compound & space group & system & theory & result \\
\hline
BaC2 & C2/c, monoclinic & - & r2SCAN meta-GGA & computed min. direct gap 2.42 eV \\
CaInF3 & R3m, rhombohedral & - & r2SCAN meta-GGA & specific heat c_v at 298 K 0.537 J g⁻¹ K⁻¹ \\
SrAgF4 & I4/mcm, tetragonal & - & r2SCAN meta-GGA & one-dimensional r.m.s. amplitude of vibration of silver atoms at 0 K 0.040 Å; one-dimensional r.m.s. amplitude of vibration of strontium atoms at 0 K 0.041 Å; one-dimensional r.m.s. amplitude of vibration of fluorine atoms at 0 K 0.068 Å \\
Hf3ZrO8 & I-42m, tetragonal & Zr 3d core level, reference: zirconium, in space group 194 & r2SCAN meta-GGA & binding energy E_B (E_VBM = 0) 179.51 eV; core-electron binding energy shift (ΔCEBE) 0.71 eV; initial-state contribution to the binding energy shift -1.38 eV; final-state contribution to the core-level shift 2.09 eV \\